Crystal; Symmetry; System; Method; Remark; Result
hydroxylated α-cristobalite SiO2(101) (single silanols, 4.9 OH/nm²); -; "Hf atom (in Cl3HfOZn; bonded to O and 3 Cl) of the adsorbed product of the step Zn-O-H* + HfCl4 → Zn-O-HfCl3* + HCl (earlier: ZnMe2 binds at O-H and loses Me as CH4, then H2O replaces the grafted group's Me with OH, releasing CH4), coverage 0.61 per nm²"; HSE06 ΔSCF on r2SCAN+rVV10 geometries; "not checked against measurements; the product may have lower forms; less sure for a transition metal in a compound"; Hf 4f7/2 XPS peak shift in binding energy, referenced to Hf with 4 bonded Cl neighbours in HfCl4 vapour -1.47 eV
gas-phase dissociative electron attachment e⁻ + MeSO3H → SO2(OH) + CH3⁻; -; parent molecule: methanesulfonic acid; CCSD(T)//ωB97X-D3(BJ); not checked against measurements; thermodynamic threshold (T = 0 K) 3.27 eV
polar o-Hf0.5Zr0.5O2 with 6.25% of the cations replaced by Si; -; clamped to the polar phase's (111) plane at -1% biaxial strain, in its own lowest orientation, one quasi-random Hf15Zr15Si2O64 cell; r2SCAN+rVV10; -; "V per cation 33.05 Å^3; average anion off-centring along the polar direction, relative to the fluorite sites 0.223 Å; mean in-plane stress (tensile positive) -3.0 GPa"
bare W(110); -; "C atom (bonded to 3 H and N; one of 2 alike) of intact adsorbed SiMe3(NMe2), coverage 0.88 per nm²"; r2SCAN ΔSCF on r2SCAN+rVV10 geometries; its lab check passed, but had no case like this; C 1s core-level binding energy (CLBE, Fermi-level reference, aligned to one measured peak) 285.74 eV
one indium atom on free-standing monolayer 1H-WSe2 with a vacancy of one tungsten and all its six selenium neighbours; -; -; RPBE on r2SCAN+rVV10 geometries; "the same calculation in r2SCAN+rVV10 missed its lab check; the empty opening is metastable"; "maximum binding energy over all sites, relative to the free atom (positive = bound) 4.82 eV; energy at the most stable site relative to an adatom on the pristine sheet -4.72 eV"
zinc-blende silicon carbide; -; W replacing C, charge +2, W relaxed off the site, no free-carrier scattering; HSE06 (partly with r2SCAN force constants) + T-matrix and Boltzmann transport; "the same calculation in r2SCAN missed its lab check on dopants that give free carriers; the defect's scattering is probably a little low; may not be converged in the phonon mesh; from a small supercell, whose images affect the defect strongly"; "κph (T = 300 K, n_def = 1 × 10¹⁷ cm⁻³) 533 W/mK; kL (300 K, defect conc. 1e18 cm⁻³) 489 W/mK; lattice thermal conductivity at 300 K for a defect concentration of 1 × 10¹⁹ cm⁻³ 342 W/mK; lattice contribution to the thermal conductivity at 300 K with 1 × 10²⁰ defects per cm³ 132 W/mK"
monoclinic HfO2; P21/c; interstitial F next to interstitial H, net spin 1 μB at charge -1 and 0 μB at charge -2, in a metastable form at charge -1; DD-r2SCAN; "one charge is never the lowest (negative U); the pair isn't bound at some charges; such barriers missed their lab check, and real ones can be far lower"; "Eb,n (classical, CC diagram, q = -1 before capture) 0.16 eV; Marcus-theory energy barrier to electron capture, initial charge -1 0.23 eV"
bare Si(100), with buckled dimers (p(2×2)); -; "O atom (in C6H15O3Si; bonded to C and Si; one of 2 alike) of reacted Si(OEt)4 (split into C6H15O3Si (on Si) and C2H5O (on Si)), coverage 0.85 per nm²"; r2SCAN ΔSCF on r2SCAN+rVV10 geometries; "its lab check passed, but had no case like this; other products may be lower"; O 1s core-electron binding energy (CEBE) from the adsorbate-free substrate's vacuum level on a scale anchored to one measured line 537.84 eV
amorphous InGaZnO4 cooled from the melt at 270 K/ps; -; Zn atom (bonded to 4 O at 1.88 to 2.13 Å), defect-free, quenched sample 4; HSE06 on r2SCAN geometries; "such values missed their lab check; a learned potential made the glass"; ⁶⁷Zn quadrupolar coupling constant C_Q -25.4 MHz
CH3CH2CH2C(a) → CH3CH2CHC(a) + H(a) on the Ru(10-11) facet; -; -; harmonic transition-state theory on rev-vdW-DF2; this method missed its lab check on barriers; "log10 of the forward rate constant in s⁻¹ at 200 °C 8.8; log10 of the forward rate constant in s⁻¹ at 300 °C 9.6; log10 of the forward rate constant in s⁻¹ at 400 °C 10.1; common logarithm of the rate constant of the back reaction in s⁻¹ per site, at 300 °C and unit coverages 7.8"
normal O site near the interface of an amorphous HfO2 film on amorphous InGaZnO4; -; 0.9 Å into the amorphous InGaZnO4 from interface 2, total charge +1, reaction: O-H → H on another O, sought towards the channel's middle; r2SCAN + transition-state theory with a kT/h prefactor; "one path at one site in one model; not checked against measurements"; "log10 of the ZPE-corrected forward rate constant in s⁻¹ at 125 °C 2.1; log10 of the ZPE-corrected forward rate constant in s⁻¹ at 400 °C 6.7; log10 kr (s⁻¹, ZPE-corrected, T = 125 °C) 5.1; log10 kr (s⁻¹, ZPE-corrected, T = 400 °C) 8.5"
a free-standing (001) film of 6 cation layers cut from β (C2/m) Ga2O3; -; indexed on a 12.2 × 3.0 × 5.8 Å cell, 2×1 cell, with 1 × (3 O replaced by 2 N) on each face per 37 Å² cell; r2SCAN+rVV10; not checked against measurements; "mean bond length of N bound to 4 cations (inside the film) 1.91 Å; mean Bader charge of N bound to 4 cations (inside the film) -1.58 e"